Simulation summary

regular Ga atom (as a self-trapping site) near the interface of amorphous SiO2 on amorphous InGaZnO4, 2.0 Å into the amorphous InGaZnO4 from interface 1, at a site bonded to 4 O / HSE (remark: one site in one model; shallow levels aren't counted) / stable charge across the gap of amorphous InGaZnO4 0.00 e